Task: estimate the r²SCAN ΔSCF result for a vacancy–vacancy defect pair (V_S–V_S) in zinc-blende ZnS [F-43m] (charge 0, atom: S with 4 Zn at 2.27 to 2.37 Å, 3.8 Å from the defect) (remark: such values missed their lab check, which had only other elements).
Answer: S 2p core-level shift (CLS) referenced to the ideal bulk crystal 0.21 eV, S 2p initial-state CLS vs. defect-free bulk 0.24 eV and final-state term of the S 2p CLS (referenced to the defect-free bulk) -0.03 eV

Q: What does HSE06 ΔSCF on r²SCAN geometries give for a S–Sc defect pair (S_O–Sc_Hf) in baddeleyite-type hafnium dioxide (charge +3, on the O site with 3 Hf at 2.04 to 2.14 Å, atom: S with 2 O at 1.64 to 1.65 Å, 1 Sc at 2.48 Å and 4 Hf at 2.64 to 3.14 Å, part of the defect) (remark: such values missed their lab check, which had only other elements)?
A: The S 2p BE shift referenced to the sulfur-on-oxygen defect with charge 0 is 5.75 eV.